Calculated properties

According to PET-OMAD-S (machine-learned potential), Sr2Pd5Cd5 (P-6m2) (+1.2% biaxial strain in the (0001) plane) has a mean atomic volume of 21 Å3/atom.